DFT results

The reaction SiH3Cl(g) → SiH2Cl* + H* (dissociative adsorption) at the two atoms of one dimer (bare Si and bare Si) on otherwise H-covered Si(001)-2×1 (2.36 nm² cell) was studied in HSE06-D3(BJ)//r2SCAN+rVV10 with a CCSD(T) cluster correction (remark: not checked against measurements), where its ΔE_ads before reaction (negative if bound) equals -0.34 eV and its reaction energy relative to the separated reactants equals -2.43 eV.